Calculated properties

CuPt-ordered GaP0.5As0.5
functional: DFT (r2SCAN)
theoretical direct band gap: 1.445 eV
experiment: GaP0.5As0.5 (alloy, F-43m): smallest direct gap = 2.04 eV (polycrystal, 1e+17 carriers per cm³, 300 K, electroreflectance)

arsenopyrite-type FeAsSe (100), 10.7 Å film
functional: MACE-MPA-0 (machine-learned potential)
E_surf: 1.05 J/m^2

HfTaNiSi2 (010) [C2/m], 5.7 Å film
functional: hybrid DFT (HSE06)
theoretical band gap: 0.00 eV

NbSn2Se6 [C2/m]
functional: HSE06+D3(BJ)
E_form: -0.54 eV atom⁻¹

AcZn2VN4 (100) [I-42m], 13.4 Å film
functional: DFT (PBEsol)
electron affinity (EA): 4.43 eV

ordered Hf0.75Zr0.25Co [R-3m], neutral vacancy on the hafnium sublattice (VHf) (site 1 of 2), 32-atom cell, from the pure elements
functional: r2SCAN+rVV10
remark: doubtful: it includes the strain energy of another functional's geometry
formation energy: 3.59 eV

KIrF6 (11-20) [R-3m], 15.2 Å film
functional: mBEEF
electron affinity (EA): 7.61 eV

CaPdPtGe2 (100) [I-4m2], 8.6 Å film
functional: hybrid DFT (HSE06)
theoretical band gap: 0.00 eV